First-principles data

1. Al/Ni-terminated NiAl(110) with adsorbed Al(CH3)F2: optB88-vdW//rev-vdW-DF2 (remark: the same calculation in rev-vdW-DF2 missed its lab check) adsorption energy, with more negative values meaning stronger binding -1.80 eV, formation energy (reference phases: Al(s), CH4(g), HF(g), H2(g)) -4.15 eV